Simulation summary

NaCaSb [Pnma] by derived from the RPA on a second structure type (on r²SCAN's orbitals) → absolute energy difference with respect to the ZrBeSi-type polymorph in the random-phase approximation 11 meV per atom
half-Heusler NbRuSb [F-43m] by derived from the RPA on a second structure type (on r²SCAN's orbitals) → absolute energy difference with respect to the ZrBeSi-type polymorph in the random-phase approximation 282 meV per atom
ZrNH [F-43m], type: ZrBeSi by derived from the RPA on a second structure type (on r²SCAN's orbitals) → absolute energy difference with respect to the ZrBeSi-type polymorph in the random-phase approximation 14 meV per atom